| Compound | Case | Functional | Remark | Infrared intensity (per cell, field normal to the surface) [km/mol] |
|---|---|---|---|---|
| α-cristobalite SiO2(101) with a single-silanol density of 4.9 nm⁻² | band of the Hf-O stretch of O bonded to Hf and Si (mixed with the Hf-O stretch of OH bonded to Hf; one mode per cell) at the reacting site after the step Hf-O-H* + SiH(NMe2)3 → Hf-O-SiH(NMe2)2* + HNMe2 (earlier: HfCl4 binds at O-H and loses Cl as HCl, then H2O replaces the grafted group's Cl with OH, releasing HCl (three times)), slab model with a cell area of 1.6 nm² | rev-vdW-DF2 | not checked against measurements; the product may have lower forms; less sure, as it couples to atoms that were held | 1.1 |
| a-InGaZnO4 (6.9 OH/nm²) | band of the skeletal bend at N bonded to two C and Si (the higher in wavenumber of 2 such; one mode per cell) at the reacting site before the step O-H* + O-SiH2(NEt2)* → (O)2SiH2* + HNEt2 (earlier: SiH2(NEt2)2 binds at O-H and loses NEt2 as HNEt2), slab model with a cell area of 1.2 nm² | GGA-PBEsol | not checked against measurements; one small patch, and a learned potential made the glass | 0.2 |
| hydrogen-terminated silicon (100)-(2×1) with one hydrogen atom at each end of every dimer | band of the bend of CH bonded to two C (mixed with the C-C stretch of CH bonded to two C; the 2nd highest in wavenumber of 9 such; one mode per cell) at the reacting site after the step Si-H* + SiPh(OMe)3 → Si-SiPh(OMe)2* + MeOH, slab model with a cell area of 1.2 nm² | GGA-PBEsol | not checked against measurements; the product may have lower forms | 2.1 |